Calculated properties

r²SCAN molecular dynamics predicts that one impact of a neutral 50 eV Ar atom on fluorinated m-HfO2(-111) slab with F coverage of 18.3 nm⁻² (incident along the normal, on a line that passes 1.88 Å from F 1.8 Å above the top and 1.18 Å from F 1.2 Å above the top, slab temperature 0 K, depth below the host's uppermost atom (above it counts as negative)) (remark: one trajectory, not a mean) has a ΔPE at 0.8 fs of -0.01 eV, a ΔPE at 5 fs of 0.11 eV, a ΔPE at 9.2 fs of 1.19 eV, a ΔPE at 13.5 fs of 6.15 eV, a ΔPE at 18.3 fs of 12.73 eV and a ΔPE at 23.7 fs of 10.33 eV.